Calculated properties

Compound, Case, Theory, Remark, "Solute segregation energy, referenced to a substitutional site in bulk Ru (negative values favour segregation) [eV]"
P at the (10-13)[1-210] symmetric tilt grain boundary in hcp Ru, "substituting on the most open Ru site, one solute atom per 0.67 nm²", DFT (r2SCAN), this method missed its lab check, -0.12